First-principles data

DFT-LDA gives a slab cut parallel to the (110) plane of PtNi2 (t_film ≈ 8 Å, surface ∥ parent {100}_cubic, outermost Pt → Fe) a N(E) within ~0.2 eV of EF of 1.200 states/eV per atom, a spin polarization near the Fermi level of -58.65 % and a largest atomic spin magnetic moment of 3.002 μB. PBE+rVV10L predicts that a slab cut parallel to the (100) plane of CoPt2Ni3 (thickness t ≈ 13 Å (ordered-cell indices), Al substitution at the outermost Pt sites) has an E_vac − EF of 4.8 eV. WC gives the (11-20) surface of In2GaP2Sb [P3m1] (6.4 Å film) (remark: doubtful: it includes the strain energy of another functional's geometry) a surface energy γ of 0.5 J/m². optB88-vdW predicts that wurtzite gallium arsenide(10-10) (10.4-Å-thick slab) has an EA of 4.1 eV. In experiments on GaAs (F-43m), the electron affinity is 4.07 eV (p-type). DFT (PBE) predicts that a neutral Al vacancy in tetragonal aluminum nitride [#139] ((001) biaxial strain ε = -2%, 32-atom cell, N-rich limit) has a defect formation enthalpy ΔHf of 5.1 eV. PET-OMAD-S (machine-learned potential) predicts that monoclinic In2Ga2As3Sb(010) [#8] (8.5-Å-thick slab) has a surface energy γ of 0.5 J/m². DFT (PBEsol) gives monoclinic Ga2AsN [#8] an E_f of -0.3 eV atom⁻¹. DFT-LDA gives cubic MgCuSn(110) [#216] (4.4-Å-thick slab) an E_vac − EF of 4.4 eV.